DFT results

[r2SCAN+D3(BJ)] zinc blende InAs (space group F4̄3m), W on the In site, 1 out of 16: energy of substitution = 3.42 eV
[DFT (LDA)] hexagonal UIr₃B₂ (space group P6/mmm), Rh on the Ir site, 1 out of 18 (remark: doubtful: it includes the strain energy of another functional's geometry): energy of substitution = -0.17 eV